## Zr(OEt)4 adsorbed on α-cristobalite SiO2(101) with 4.9 single silanols per nm², coverage 0.61 per nm², intact
r2SCAN+rVV10 results
remark: this method missed its lab check; counts from the monomer, though the vapour can be largely dimers
adsorption energy (negative if bound): -1.54 eV